DFT results

Task: estimate the DFT (LDA) result for Sb2OSe2 [P4/nmm].
Answer: E_form -0.54 eV atom⁻¹

Q: What does DFT-PBE give for In3SbP2 [Cc]?
A: The E_form is -0.17 eV atom⁻¹.

Q: What does DFT-PBEsol give for tetragonal AgBS2 [#122] (remark: doubtful: it includes the strain energy of another functional's geometry)?
A: The E_form is -0.28 eV atom⁻¹.

Q: What does PET-OMat-S (machine-learned potential) give for cubic MgNiS2 [#227]?
A: The E_form is -0.71 eV atom⁻¹.

Task: estimate the SCAN result for orthorhombic triiron boride (remark: doubtful: it includes the strain energy of another functional's geometry).
Answer: E_form -0.21 eV atom⁻¹

Q: What does DFT-r2SCAN give for tetragonal TaNbC2 [#123] (remark: doubtful: it includes the strain energy of another functional's geometry)?
A: The E_form is -0.72 eV atom⁻¹.

Q: What does r²SCAN+D3(BJ) give for rhombohedral GeSi4C5 [#160]?
A: The E_form is -0.23 eV atom⁻¹.

Task: estimate the PBE+D3(BJ) result for Ag2CO3 [P21/m] (remark: doubtful: it includes the strain energy of another functional's geometry).
Answer: E_form -0.72 eV atom⁻¹
Measurements on it find a formation enthalpy of -506 kJ/mol (monoclinic, 298 K).

Q: What does PET-OMat-S (machine-learned potential) give for Ni2InSn [Fm-3m]?
A: The E_form is -0.06 eV atom⁻¹.

Task: estimate the DFT-PBEsol result for monoclinic Ti6GaAl5 [#12].
Answer: E_form -0.43 eV atom⁻¹

Q: What does DFT-PBEsol give for monoclinic Ti2GeSiO8 [#12]?
A: The E_form is -2.70 eV atom⁻¹.

Q: What does WC give for Ta2S5 [Pbam] (remark: doubtful: it includes the strain energy of another functional's geometry)?
A: The E_form is -0.66 eV atom⁻¹.